{"compound": "Ir(100) with adsorbed CHC", "method": "rev-vdW-DF2", "shortest C-Ir distance (adsorbate C, surface Ir) [Å]": 1.99, "C–C bond length in the adsorbate [Å]": 1.41, "intramolecular C–H bond length of the adsorbed species [Å]": 1.09}